[r2SCAN+D3(BJ)-ATM] Ca4Zn3HgAs4 (space group P1): energy of formation = -0.89 eV per atom
[DFT-r2SCAN] ordered Sn0.125Si0.875 (space group R3m, #160), ε_biax = -3% in the (0001) plane: strain normal to the (0001) plane = 1.502 %